formula, space group, system, method, remark, formation energy E_f [eV]
Ge3SSeTe, P3m1, "neutral vacant Te site, 24-atom cell, from the pure elements", GGA-PBEsol, -, 1.9
SrCu2Sb2, P4/nmm, "neutral vacant Cu site (5-fold site), 30-atom cell, from the pure elements", GGA-PBEsol, -, 0.3
In3AlO6, R3, "neutral Li interstitial defect, 40-atom cell, from the pure elements", GGA-PBEsol, -, -0.3
B27 titanium monosilicide, -, "neutral B interstitial defect, 32-atom cell, Si-rich", GGA-PBE, -, 1.4
In2Al5AsSb6, P1, "neutral In vacancy (site 2 of 2), 28-atom cell, from the pure elements", PET-MAD-S 1.6 (machine-learned potential), -, 2.7
LiCl (lithium chloride), Immm, "neutral Cl interstitial, under +1.5% of biaxial strain in the (110) plane, 54-atom cell, Cl-rich", MS2, doubtful: it includes the strain energy of another functional's geometry, 2.8
1T-LiTiS2, P-3m1, "neutral Li interstitial, 36-atom cell, from the pure elements", RPBE, doubtful: it includes the strain energy of another functional's geometry, 0.4
Ti4CN3, Cmmm, "neutral vacant Ti site (next to 1 C and 5 N), 32-atom cell, from the pure elements", SevenNet-l3i5 (machine-learned potential), -, 4.5
H2Al2SO3, -, "neutral vacant O site (site 3 of 3) in a sheet, 32-atom cell, from the pure elements", r²SCAN, doubtful: it includes the strain energy of another functional's geometry, 4.5
marcasite-type RuSb2, Pnnm, "neutral N interstitial, under +0.8% of biaxial strain in the (001) plane, 24-atom cell, Ru-rich", PET-OMat-S (machine-learned potential), -, 2.4
cubic Laves phase SrPd2, Fd-3m, "neutral H interstitial, 24-atom cell, Pd-rich", PET-OMat-S (machine-learned potential), -, -0.2
cassiterite (tin dioxide), -, "neutral vacant Sn site, 24-atom cell, Sn-rich", DFT-LDA, doubtful: it includes the strain energy of another functional's geometry, 12.6